Simulation summary

trigonal GeTaCSn (space group No. 156)
functional: DFT (PBE)
volume per atom: 19 Å³ per atom

monoclinic Bi<sub>2</sub>SeTe<sub>2</sub> (space group No. 8)
functional: r2SCAN meta-GGA
computed E<sub>gap</sub>: 0.2 eV
lab value: Bi2SeTe2 (R-3m): band gap = 0.3 eV

tetragonal PbCuLiN<sub>2</sub> (space group No. 115)
functional: DFT (PBEsol)
volume per atom: 13 Å³ per atom

SrSbFeMnO6 (space group R3)
functional: DFT (PBE)
largest atomic spin magnetic moment: 3.803 Bohr magnetons

cubic TiHfSnBaO<sub>6</sub> (space group No. 216)
functional: RPBE
electron effective mass m*: 0.78 m₀

monoclinic In<sub>3</sub>AlSc<sub>2</sub>N<sub>6</sub> (space group No. 10)
functional: DFT-LDA
enthalpy of formation: -1.0 eV per atom

P<sub>2</sub>O<sub>3</sub>, two-dimensional (2D) nanosheet
functional: DFT (PBEsol)
computed E<sub>gap</sub>: 3.9 eV

Mg4SiGe (space group R-3m), +0.8% biaxial strain in the (0001) plane
functional: DFT (PBE)
lowest optical-branch frequency at the BZ center (negative for an imaginary mode): 95.74 cm-1